Simulation summary

We ran r2SCAN meta-GGA on W at the coincidence interface of Rh(111) with Ti(0001) (substituting on the most compressed Rh site, one solute atom per 1.00 nm², matched at 16:13 surface cells, rotated by 13.9°, Ti strained by 1.6% and 1.6%) (remark: not checked against measurements; an idealized interface, with no sites tried inside the Ti) and found that its segregation energy relative to a substitutional site in bulk Rh (negative = favorable segregation) is 0.38 eV.
We ran r2SCAN+rVV10 on the band of the umbrella of CH3 bonded to three Ru (one mode per cell) at the reacting site before the step Me* → CH2* + H* (earlier: Me is adsorbed alone) on uncovered (0001) face of ruthenium (1.0 nm² supercell) (remark: not checked against measurements) and found that its per-cell infrared absorption intensity for light polarized normal to the surface is 19 km/mol.
When C on O's site next to Sn on In's site in bixbyite In2O3 (space group Ia-3) (charge 0, spin 1/2, on the In site with 6 O at a mean 2.18 Å, about C1 symmetry, nucleus: In with 1 C at 2.15 Å and 5 O at 2.19 to 2.29 Å, 2.15 Å from the atom with the most spin) is calculated with HSE06 hybrid DFT (remark: the isotropic part lacks core polarization), the principal ¹¹⁵In hyperfine coupling constant of smallest magnitude is -141 MHz, the A(¹¹⁵In) principal value (second largest in magnitude) is -159 MHz and the A(¹¹⁵In) principal value (largest in magnitude) is -162 MHz.
When the band of the bend of CH bonded to two C and two W (mixed with the bend of CH bonded to two C and W; C-C stretch of CH bonded to two C and W; the 3rd highest in wavenumber of 5 such; 2 modes per cell) at the reacting site after the step RuCp2 → Ru(C5H5)* + C5H5* on bare W(110) (1.1 nm² cell) is calculated with r2SCAN+rVV10 (remark: such values missed their lab check in r2SCAN+rVV10; the product may have lower forms), the ν̃_harm of the band's lowest-wavenumber component is 896 cm-1 and the highest harmonic normal-mode frequency within the band is 905 cm-1.
When the reaction AlH(N(CH3)3)* → Al(N(CH3)3)* + H* on Al/Cu-terminated θ-CuAl2(101) is calculated with r2SCAN+rVV10//rev-vdW-DF2 (remark: the same calculation in rev-vdW-DF2 missed its lab check), the intrinsic activation energy of the surface step, from the adsorbed reactant is 0.22 eV.
When an N atom (in C6H7N; bonded to 2 H and C, and to Zn of the surface; donating an H bond to S) of reacted aniline (bonded to the surface, from which H2S came loose) on sphalerite-type ZnS(110) with one H2S for each top-layer Zn, one third of them dissociated into SH and H (0.82 nm⁻² coverage) is calculated with r2SCAN+rVV10 (remark: the surface is metastable, as it has a lower form; other products may be lower), the shortest N–H bond length is 1.02 Å, the longest N–H bond length is 1.03 Å, the N–C bond length is 1.44 Å, the nitrogen–zinc bond distance to the surface is 2.08 Å, the H-bond distance between its own H and the accepting S atom is 2.50 Å and the height h above the top non-H atom of the adsorbate-free slab is -0.4 Å.
We ran RPBE on rescaled rev-vdW-DF2 geometries on subsurface interstitial N under the Si/Ti-terminated C54-TiSi2(131) surface (axes a < b < c, the most weakly bound atom of an adsorbed layer of 5.4 N atoms/nm² (4 per cell), with the others left on the surface, most stable site up to 2.15 Å deep) (remark: the same calculation in rev-vdW-DF2 missed its lab check on pure metals; metastable, as a structure with a displaced host atom lies lower) and found that its energy with respect to surface-adsorbed N is 1.15 eV.
We ran rev-vdW-DF2 on solid Sr2(iPr-guan)4 (molecular crystal, space group P-1, 2 formula units per primitive cell) and found that its mean Sr-N bond length is 2.650 Å, its mean Sr-C bond length is 3.168 Å, its average Sr-Sr separation across bridges is 3.573 Å, its shortest intermolecular hydrogen–hydrogen contact distance is 2.12 Å, its shortest intermolecular carbon–carbon contact distance is 3.27 Å and its shortest C···H contact between neighbouring molecules is 2.73 Å.
When an In vacancy near the interface of In0.5Ga0.5As strained in-plane to the InP(001) lattice (6.7 Å from the interface 1 plane, in InP, coordinated to 4 P) is calculated with TASK (remark: one site in one model; one charge is only metastable; the defect moves or rebonds away from this site; the same calculation in HSE06 missed its lab check), the Fermi level position above the In0.5Ga0.5As VBM where the stable charge state changes between +3 and +2 is -0.01 eV, the Fermi level position above the In0.5Ga0.5As VBM where the stable charge state changes between +3 and +1 is -0.33 eV and the Fermi level position above the In0.5Ga0.5As VBM where the stable charge state changes between +2 and +1 is -0.64 eV.
We ran r2SCAN on HSE06 geometries on the Sn–Sn complex (Sn_Si–Sn_Si) in α-quartz SiO2 (charge -1, spin 1/2, about C1 symmetry, nucleus: Si with 4 O at 1.59 to 1.62 Å, 4.89 Å from the atom with the most spin) (remark: a lower, rearranged state exists; the isotropic part lacks core polarization) and found that its Si-29 contact hyperfine constant is -24.0 MHz and its A_dip(²⁹Si) (A∥ = A_iso + 2A_dip) is -1.45 MHz.
When a single Fe adatom on 4H-SiC(0001), with one H on each top Si atom is calculated with DFT (PBEsol) (remark: the same calculation in r2SCAN+rVV10 missed its lab check on barriers; the search for paths was incomplete; a saddle lies slightly off the traced path), the minimum activation energy for surface diffusion by hopping is 0.948 eV.
We ran r2SCAN+rVV10 on polar orthorhombic (Pca21) ZrO2 with La on 6.25% of the cation sites and compensating vacancies on 1.56% of the O sites ((001) film at +3% biaxial strain, one quasi-random Zr30La2O63 cell, lowest unconstrained path found for polarization reversal in 32 formula units) (remark: not checked against measurements) and found that its ferroelectric switching energy barrier is 44.2 meV per formula unit.
When Rh on the Zn site (Rh_Zn) in ZnSe is calculated with HSE06 hybrid DFT, the no-phonon line energy for hole trapping by the defect in charge state -1 is 1.85 eV, the Franck–Condon shift for hole capture at charge -1 is 0.40 eV, the average phonon energy for hole capture in charge state -1 is 17 meV, the lower bound on the HR factor for hole capture at charge -1 is 23.0, the classical NMP hole-capture barrier (initial charge state -1) is 1.33 eV and the PL band maximum ħω_max for radiative capture of a VBM hole in charge state -1 is 1.46 eV.
When the Bi–S complex (Bi_Ge–S_Ge) in Ge (at the measured lattice, charge 0, spin 1/2, about Cs symmetry, nucleus: Bi with 3 Ge at 2.69 to 2.72 Å, part of the defect, 3.58 Å from the atom with the most spin) is calculated with HSE06 hybrid DFT (remark: this charge is never the stable one; sensitive to the k-mesh), the Voronoi spin population of the atom is 0.018 electrons, the site-projected net spin of s character (PAW sphere) is 0.003 electrons, the Np↑ − Np↓ in the atom's PAW sphere is -0.001 electrons and the d contribution to the site's PAW-sphere spin magnetisation is 0.003 electrons.
We ran CCSD(T)//ωB97X-D3(BJ) on the gas-phase ion-pair formation e⁻ + PtMe3(NH2) → PtMe3⁺ + NH2⁻ + e⁻ (remark: not checked against measurements) and found that its thermodynamic threshold energy at 0 K is 8.43 eV.
When N2O on GaN(0001), top Ga atoms three-quarters NH2-terminated and one-quarter NH3-terminated (molecularly adsorbed at 0.95 per nm²) is calculated with r2SCAN+rVV10 (remark: the slab has an unscreened polarization field), the net atoms-in-molecules (Bader) charge on the adsorbate is -0.02 e and the adsorbate-induced shift of the vacuum level is 0.01 eV.